Calculations on CuAlTe2 (space group I-42d) with GLLB-SC yield a computed lowest direct band-gap energy E_dir of 2.462 eV. Experiment gives it a band gap of 2.06 eV.
With GW (G0W0@PBEsol), we obtain for BiAsSb2S6 (space group Cm) a computed band gap Eg of 1.26 eV.